DFT results

Formula, Space group, System, Method, Remark, Step formation energy per period [meV], Step formation energy per length [meV/Å]
nickel, "Fm-3m, #225", "type-B ledge (close-packed, with a triangular microfacet as its riser) on the (111)-oriented surface, obtained from the unreconstructed stepped (221) surface with single-layer steps and 7.1 Å terraces", LDA on rescaled PBEsol geometries, the same calculation in r2SCAN+rVV10 missed its lab check, 447, 184.6